Q: What does r2SCAN meta-GGA give for tetragonal La5In4Sn intermetallic [P4/mmm, no. 123]?
A: The electrons per atom (filled shells, La 5d) is 2.2, the band centre from the Fermi level (filled shells, La 5d) is -1.78 eV, the electrons per atom (filled shells, La 4f) is 0.1, the band centre from the Fermi level (filled shells, La 4f) is -1.01 eV, the electrons per atom (filled shells, In 5s) is 1.2 and the band centre from the Fermi level (filled shells, In 5s) is -5.35 eV.

Task: estimate the r2SCAN meta-GGA result for monoclinic bismuth rhodium oxide Bi5Rh2O12 [C2/m, no. 12].
Answer: width of hyperbolic range 0.64 eV and mean interband ε2 from 800 to 2500 nm 9.2

Q: What does r2SCAN meta-GGA give for orthorhombic yttrium molybdenum boride YMoB4 [Pbam, no. 55]?
A: The elastic constant (C44) is 210 GPa, the elastic constant (C55) is 207 GPa and the elastic constant (C66) is 215 GPa.

Task: estimate the r2SCAN+rVV10 result for tetragonal Al2SbP [P-4m2, no. 115].
Answer: shear modulus 40.1 GPa, Young's modulus 101 GPa, Poisson ratio 0.26, density 3.50 g/cm³, hydrostatic bulk modulus 71.4 GPa and universal anisotropy index 0.46

Task: estimate the r2SCAN meta-GGA result for rhombohedral La3MgAl8 intermetallic [R3m, no. 160].
Answer: volume 22 Å³/atom

Task: estimate the r2SCAN meta-GGA result for tetragonal lead bismuth oxide PbBi2O6 [P42/mnm, no. 136].
Answer: nearest neighbours (Pb–O) 2.19 Å and nearest neighbours (Bi–O) 2.21 Å

Q: What does HSE06 hybrid DFT give for HgSe [Pnma]?
A: The calculated band gap is 0.8 eV.
When HgSe (F-43m) is measured, the band gap is 0.0 eV (zero-gap material).

Task: estimate the r2SCAN meta-GGA result for tetragonal yttrium nickel copper germanide Y2NiCu3Ge4 [P-4m2, no. 115] (remark: metallic, and in good metals electrons carry most of the heat).
Answer: bulk over shear modulus 3.29, longitudinal sound speed 4.69 km/s, transverse sound speed 2.18 km/s, mean sound speed 2.46 km/s, Debye temperature 287 K and minimum lattice thermal conductivity 0.78 W/(m K)

Q: What does r2SCAN meta-GGA give for tetragonal sodium yttrium tungsten oxide Na5YW4O16 [I41/a, no. 88]?
A: The nearest neighbours (W–O) is 1.76 Å, the nearest neighbours (Na–O) is 2.29 Å and the nearest neighbours (Y–O) is 2.36 Å.

Q: What does r2SCAN+rVV10 give for monoclinic TiAs2Te6 [C2/m, no. 12]?
A: The states at the Fermi level is 0.45 per eV per atom.

Task: estimate the r2SCAN meta-GGA result for monoclinic IrO2F [Cc, no. 9].
Answer: volume 11 Å³/atom

Task: estimate the r2SCAN meta-GGA result for Ba2BiSbO6 [R-3].
Answer: gap slope with pressure 18.4 meV/GPa, calculated gap slope with log volume -2.43 eV, calculated least direct gap slope with log volume -3.73 eV and hydrostatic bulk modulus 132 GPa